crystal	space group	system	functional	remark	result
alpha-quartz SiO2	P3221	N on O's site next to P on Si's site, charge +1, spin 1/2, about C1 symmetry, nucleus: N with 1 P at 1.62 Å and 1 Si at 1.75 Å, part of the defect and with the most spin	r2SCAN on HSE06 geometries	the sign means little, as η is near 1	quadrupole coupling eQVzz/h of ¹⁴N 4.99 MHz
HfSiO4 in the amorphous state	-	one N2 molecule, at one cell's bottleneck, centred 1.55 Å from the nearest atom of the undisturbed glass, closest contact N to O 2.42 Å	transition-state theory on r2SCAN+rVV10	not checked against measurements; a learned potential made the glass; bonds of the glass change; what the saddle joins is unconfirmed; the top is approximate, as no saddle converged; uncertain by an order of magnitude or more; a real film may be far more permeable	log10 of the permeability in mol/(m s Pa) (that cell's, dilute gas, 25 °C) -46.7; log10 of the permeability in mol/(m s Pa) (that cell's, dilute gas, 200 °C) -34.9; log10 of the permeability in mol/(m s Pa) (that cell's, dilute gas, 400 °C) -28.9; log10 of the permeability in mol/(m s Pa) (that cell's, dilute gas, 900 °C) -22.7
AlN	P63mc	wurtzite structure, in compression along [2-1-10], other stresses relaxed	RPBE	past the first instability in r2SCAN	true compressive stress (at 28% compressive strain) 213.8 GPa; true compressive stress (at 29% compressive strain) 207.9 GPa; true compressive stress (at 30% compressive strain) 184.4 GPa
cubic Y2O3	-	B substitutional on Y, on the 8a site with 6 O neighbours at a mean 2.28 Å, with the pure elements as reservoirs	DFT-HSE06	a hybrid suits this metal reservoir poorly; not checked against measurements	formation energy with Fermi level in mid gap 5.27 eV; most stable charge with Fermi level in mid gap 0.00 e; formation energy with Fermi level at valence band top (charge +4) 1.91 eV; formation energy with Fermi level at valence band top (charge +3) 2.62 eV; formation energy with Fermi level at valence band top (charge +1) 4.27 eV; formation energy with Fermi level at valence band top (charge 0) 5.27 eV